a mean-field microkinetic model on RPBE//rev-vdW-DF2 (worse than guessing on published processes) run on plasma-free ALD of Rh metal on Rh(100) with [RhCl(CO)₂]2 and SiH₄, doses: 10 Pa for 2 s then 100 Pa for 10 s, with 5 s purges (remark: this model missed its lab check; the model has no sink for the precursor's carbon, so any that stays limits growth; some by-products' volatility is assumed; unlimited, CVD-like growth from an endless supply of gas) finished: net Rh atom uptake per ALD cycle at 200 °C = 38 atoms/nm², net Rh atom uptake per ALD cycle at 300 °C = 360 atoms/nm², net Rh atom uptake per ALD cycle at 400 °C = 6300 atoms/nm²